We ran DFT-r2SCAN on MgZnO2 (space group No. 156) (under uniaxial strain of -3% in the [11-20] direction) and found that its strain-induced change in total energy is 4.453 meV atom⁻¹ and its applied uniaxial stress (σ > 0 for tension) is -4.002 GPa.
We ran DFT-r2SCAN on CuAu5 (space group No. 12) and found that its volumetric mass density is 17.42 g/cm3, its mean distance to the closest neighbouring atom is 2.743 Å, its cell length a is 9.650 Å, its b is 2.928 Å, its cell parameter along the c axis is 7.706 Å and its β angle of the conventional unit cell is 113.4 °.
When HfZr3Sb2As2 (space group No. 156) is calculated with DFT-PBEsol, the incompressibility is 118 GPa.
We ran MACE-MPA-0 (machine-learned potential) on TiCo2Sn (space group P4/mmm) (-0.5% biaxial strain in the (001) plane) (remark: without LO-TO splitting) and found that its highest phonon wavenumber at q = 0 (without LO–TO splitting) is 253 cm⁻¹.
We ran MS1 on Sr2AgHgBi2 (space group No. 156) (+1.5% (0001) biaxial strain, out-of-plane dimension fixed) and found that its density of states within about 0.4 eV of the Fermi energy is 0.272 states/eV per atom.
We ran PET-OMAD-S+D3(BJ) (machine-learned potential) on CdZnS2 (space group No. 156) (ε_biax = +2% in the (0001) plane) and found that its cell volume per atom is 21.8 Å^3/atom.
When HfZr5S6 (space group No. 189) is calculated with HISS+SOC, the density of states within about 0.4 eV of the Fermi energy is 0.238 states/eV per atom.
When C6H3I2NSe3 (space group No. 2) is calculated with r2SCAN+D3(BJ) (remark: doubtful), the directionally averaged hole effective mass (harmonic mean) is 1.765 m0.